First-principles data

* B6 Nb1 Ti2 [R-3m, No. 166]: PBE (remark: doubtful: it includes the strain energy of another functional's geometry) ΔH_mix relative to TiB2 (P6/mmm) and NbB2 (P6/mmm) -16.65 meV atom⁻¹